First-principles data

At the r²SCAN+rVV10 level, the (011) surface of CuHgSCl [Pmma] (ending in Cl over HgS2, from the bulk band edges) shows a conduction band minimum below the vacuum level of 4.29 eV.
According to HSE06 hybrid DFT, the (0001) facet of Bi2GaNiO6 [R3] (top layer Ni, then 3 O, from the bulk band edges) has a conduction band minimum below the vacuum level of 4.21 eV.
According to HSE06 hybrid DFT, the (110) surface of Zn3V2O8 [Cmce] (ending in O over half a plane of O and ZnVO, from the bulk band edges) has a conduction band minimum below the vacuum level of 4.51 eV.
At the r²SCAN+rVV10 level, the (110) facet of C6H8CdN10O4 [C2/c] (top layer H, then N, from the bulk band edges) shows a conduction band minimum below the vacuum level of 2.53 eV.
According to HSE06 hybrid DFT, the (0001) surface of Ba3P6O6N8 [P-3] (ending in half a plane of Ba over Ba and 3 O, from the bulk band edges) has a conduction band minimum below the vacuum level of -2.20 eV.
According to HSE06 hybrid DFT, the (001) facet of Pd3Rb2Se4 [Fddd] (top layer Rb, then 2 Se, from the bulk band edges) has a conduction band minimum below the vacuum level of 2.43 eV.
At the r2SCAN meta-GGA level, the (001) surface of Cu3V2O9(O2) [C2/m] (ending in half a plane of O over O, 3 Cu, O, O, 2 O, V and O, from the bulk band edges) shows a conduction band minimum below the vacuum level of 6.27 eV.
According to HSE06 hybrid DFT, the (010) facet of CoO10P2V2 [P2_1/c] (top layer P, then CoO4, from the bulk band edges) has a conduction band minimum below the vacuum level of 4.14 eV.
According to r²SCAN+rVV10, the (100) facet of massicot (OPb) (top layer Pb, then O, from the bulk band edges) has a conduction band minimum below the vacuum level of 2.55 eV.
At the r²SCAN+U level, the (110) surface of Mg2NiO4 [Imma] (ending in half a plane of Mg over MgNiO4, from the bulk band edges) shows a conduction band minimum below the vacuum level of 4.81 eV.
According to HSE06 hybrid DFT, the (112) facet of CrMgO4 [Cmcm] (top layer O, then O, O and CrO, from the bulk band edges) has a conduction band minimum below the vacuum level of 5.35 eV.
At the r2SCAN meta-GGA level, the (101) facet of GeN4SnZn2 [I-4] (top layer half a layer of Zn, then N and Sn, from the bulk band edges) shows a conduction band minimum below the vacuum level of 4.41 eV.
According to HSE06 hybrid DFT, the (100) facet of LaNaO4Ti [P4/nmm] (top layer LaNaO4Ti, then LaNaO4Ti, from the bulk band edges) has a conduction band minimum below the vacuum level of 1.49 eV.
According to HSE06 hybrid DFT, the (100) surface of SbAsTe3 [C2/m] (ending in Te over AsTe, from the bulk band edges) has a conduction band minimum below the vacuum level of 4.32 eV.
According to HSE06 hybrid DFT, the (10-2) facet of Ca4O9Ta2 [P2_1/c] (top layer 2 O, then O, from the bulk band edges) has a conduction band minimum below the vacuum level of 1.74 eV.
At the r2SCAN meta-GGA level, the (110) facet of O6Sc2W [P4_2/mnm] (top layer O, then 2 O, from the bulk band edges) shows a conduction band minimum below the vacuum level of 4.63 eV.